tetragonal HgBeS2 in #115 by DFT (PBEsol) => CBM effective mass 0.16 m0